amorphous HfO₂ with 6.7 OH/nm², HfCl4 adsorbed on a full inhibitor layer of butylamine (bound by BuNH2 + OH* → C4H10N* + H2O; 4.2 per nm²), A = 1.19 nm² per cell | optB88-vdW//r2SCAN+rVV10 (remark: not checked against measurements; it binds more strongly between the inhibitors; one patch of a glass that a learned potential made) | ΔE_ads for the molecularly adsorbed state (negative = stable): -0.75 eV
bare Co(0001), bis(cyclopentadienyl)dihydridomolybdenum adsorbed, 0.84 nm² cell | rev-vdW-DF2//r2SCAN+rVV10 (remark: this method missed its lab check on desorption; crowded by its periodic images; the adsorbed molecule has a nearly broken bond) | ΔE_ads for the molecularly adsorbed state (negative = stable): -2.06 eV
amorphous Ta₂O₅ with 4.7 OH/nm², ethanol adsorbed, A = 1.27 nm² per cell | r2SCAN+rVV10 (remark: not checked against measurements; one patch of a glass that a learned potential made; the slab has a lower form) | ΔE_ads for the molecularly adsorbed state (negative = stable): -1.20 eV
methylated amorphous SiO₂ with 2.8 Si-CH₃/nm² and 1.4 OH/nm² (model of SiOCH), MoOF4 adsorbed, A = 1.45 nm² per cell | rev-vdW-DF2//r2SCAN+rVV10 (remark: not checked against measurements; one patch of a glass that a learned potential made; the slab may have a lower form) | ΔE_ads for the molecularly adsorbed state (negative = stable): -0.70 eV
amorphous Al₂O₃ with 7.2 OH/nm², Mo(CO)6 adsorbed on a full inhibitor layer of bis(dimethylamino)dimethylsilane (bound by SiMe2(NMe2)2 + H* → SiC4H12N* + C2H7N; 1.8 per nm²), A = 1.11 nm² per cell | rev-vdW-DF2//r2SCAN+rVV10 (remark: not checked against measurements; one patch of a glass that a learned potential made; the slab has a lower form) | ΔE_ads for the molecularly adsorbed state (negative = stable): -0.43 eV
clean Cu(100), butanethiol adsorbed, A = 1.01 nm² per cell | optB88-vdW//r2SCAN+rVV10 (remark: not checked against measurements) | ΔE_ads for the molecularly adsorbed state (negative = stable): -1.08 eV
clean W(110), HfCl4 adsorbed on a full inhibitor layer of benzaldehyde (bound by benzaldehyde → C7H5O* + ½ H2; 2.0 per nm²), A = 1.48 nm² per cell | r2SCAN+rVV10 (remark: not checked against measurements; the inhibitors move aside, over an unknown barrier) | ΔE_ads for the molecularly adsorbed state (negative = stable): -1.62 eV
bare C54-TiSi2(001), tricarbonyl(trimethylenemethane)ruthenium adsorbed on a full inhibitor layer of pyridine (bound by pyridine → C5H4N* + H*; 3.8 per nm²), 1.57 nm² cell | r2SCAN+rVV10 (remark: not checked against measurements; the slab has a lower form) | ΔE_ads for the molecularly adsorbed state (negative = stable): -0.69 eV